[r²SCAN] HfNi₉Al₂ [P4/mmm]: L* (CIELAB colour) = 84, a* (CIELAB colour) = 0.00, b* coordinate in CIELAB colour space = 7, CIELAB chroma C* = 7
[r²SCAN] AgNb(PO₄)₂ [C2/m]: energy separation between the two highest valence bands = 0.44 eV